First-principles data

* underdense amorphous InGaZnO4 of density 4.75 g/cm³, In atom (bonded to 6 O; 3.88 Å from the defect) at an O vacancy (charge +2; the missing O was bonded to 3 In; nearest metals In at 2.2 Å, In at 2.3 Å, In at 2.6 Å, Ga at 3.3 Å and Zn at 3.7 Å): r2SCAN meta-GGA (remark: such values missed their lab check, which had only other elements; a learned potential made the glass; includes a lasting rearrangement of the glass) C_Q (e²qQ/h) of ¹¹⁵In -227 MHz, asymmetry parameter η of the electric field gradient tensor 0.53